{"compound": "MnPd₄Pt", "space_group": "No. 12", "system": "(001) plane strained biaxially by +3%", "method": "mTASK", "density of states N(E) averaged over approximately E_F ± 0.4 eV [states/eV per atom]": 0.909, "largest single-site spin moment (m_max) [Bohr magnetons]": 4.449}